Calculated properties

## V$_2$TiZrO$_8$ (No. 1)
DFT-LDA results
remark: doubtful: it includes the strain energy of another functional's geometry
ΔE$_{mix}$ vs. Pc ZrVO$_4$ and Pc TiVO$_4$: 33.93 meV atom⁻¹